An O atom (bonded to 3 Ga; 2.84 Å from the defect) at interstitial H (charge -1; as H on metal; nearest metals Ga at 1.6 Å, Zn at 1.7 Å, In at 3.3 Å, Ga at 3.4 Å and In at 3.4 Å) in low-density amorphous InGaZnO4 (5.24 g/cm³) was studied in HSE06 on r2SCAN geometries (remark: such values missed their lab check; a learned potential made the glass; usually not the lowest form at this charge), where its NQCC C_Q for ¹⁷O equals 5.57 MHz.